Compound & Case & Method & Remark & Result \\
\hline
aqueous cleavage of the Si-F bond of SiF3-F by HO2⁻ (keeping its O-O bond) & 3 additional explicit water molecules, 1 M etchant, associative mechanism & ωB97M-V/C-PCM//B3LYP-D4 & this method missed its lab check; the change with temperature is unreliable & log10 of the reaction rate per bond in 1/s from the Eyring equation at 80 °C with 1 M etchant 2.5 \\
HCl-induced splitting of Al(OH)$_{2}$(H$_{2}$O)-NHAl(OH)$_{2}$(H$_{2}$O) (AlN model cluster) at its Al–N bond under aqueous conditions & reactants plus 3 explicit H2O, preformed etchant complex conc. 1 M, incoming group attaches to the metal first & r2SCAN-D4/SMD//B3LYP-D4 & this method missed its lab check; the change with temperature is unreliable; the metal has fewer neighbors than in many solids, so may react far more easily than its film; the metal may hold too few waters; ωB97M-V's barriers on metals are below measured ones; forms with a further bridge, which can be much lower, were left out & per-bond log10 TST rate (rate in s⁻¹) for 1 M preassociated etchant at T = 80 °C 4.7 \\
wet-chemical oxidation of the Ge-Ge bond in a GeH$_{2}$(GeH$_{3}$)-GeH$_{3}$ cluster representing germanium by aqueous ClO⁻ & 3 extra explicit waters, c(etchant) = 1 mol/L, oxidation in one step & PBE0-D3(BJ)/SMD//B3LYP-D4 & this method missed its lab check; the change with temperature is unreliable; ωB97M-V's barriers for Ge and SiGe are far above those from measured etch rates & log10 of the reaction rate per bond in 1/s from the Eyring equation at 80 °C with 1 M etchant -5.5 \\
hydrolytic cleavage of the silicon–carbon bond in Si(OH)F$_{2}$-CH$_{2}$SiH$_{3}$ (a molecular model for SiC or SiCO) by H$_{3}$O⁺ in aqueous acid & 3 additional explicit water molecules, 1 M etchant, associative mechanism & ωB97M-V/C-PCM//B3LYP-D4 & this method missed its lab check; the change with temperature is unreliable; probably too high, as the hydronium must stay beside the bond & log10 of the reaction rate per bond in 1/s from the Eyring equation at 80 °C with 1 M etchant -18.2; log10 of the reaction rate per bond in 1/s from the Eyring equation at 160 °C with 1 M etchant -14.5 \\
oxidation by aqueous H$_{2}$O$_{2}$ of the Si–Si bond in silicon modeled as a SiH$_{2}$(OH)–SiH$_{3}$ cluster & microsolvated by 3 additional H2O, c(etchant) = 1 mol/L, oxidation in multiple steps & LC-ωPBE-D3(BJ)/SMD//B3LYP-D4 & this method missed its lab check; the change with temperature is unreliable & log10 of the reaction rate per bond in 1/s from the Eyring equation at 80 °C with 1 M etchant -4.8 \\
the aqueous oxidation of the Si-Si bond of Si(SiH3)3-SiH3 (a cluster model of silicon) by peracetic acid & 3 further explicit waters, etchant at 1 mol/L, one-step oxidation & LC-ωPBE-D3(BJ)/SMD//B3LYP-D4 & this method missed its lab check; the change with temperature is unreliable & log10 of the reaction rate per bond in 1/s from the Eyring equation at 80 °C with 1 M etchant -7.4 \\
the aqueous cleavage of the Si-O bond of Si(OH)3-OB(OH)3⁻ (a cluster model of borosilicate glass) by HF2⁻ & 3 further explicit waters, etchant at 1 mol/L, associative path & r2SCAN-D4/SMD//B3LYP-D4 & this method missed its lab check; the change with temperature is unreliable; continuum solvation is poor at so high a charge & log10 of the reaction rate per bond in 1/s from the Eyring equation at 80 °C with 1 M etchant 4.4 \\
the aqueous cleavage of the Si-Ge bond of Si(SiH3)2(OH)-GeH3 (a cluster model of SiGe) by water & 3 further explicit waters, in pure water, direct path with no adduct & PBE0-D3(BJ)/SMD//B3LYP-D4 & this method missed its lab check; the change with temperature is unreliable; ωB97M-V's barriers for Ge and SiGe are far above those from measured etch rates & base-10 logarithm of the per-bond Eyring rate (s⁻¹) in neat water at 80 °C 0.7; base-10 logarithm of the per-bond Eyring rate (s⁻¹) in neat water at 160 °C 1.5 \\